r2SCAN+rVV10 predicts that AgS2Y (space group P-3m1, no. 164) has an incompressibility of 72 GPa.